{"formula": "Mg7O32SnZn24", "sg": "P1", "xc": "r²SCANh", "theoretical band gap with spin-orbit coupling [eV]": 1.81, "density [g/cm³]": 5.17, "energy above competing phases [meV/atom]": 51}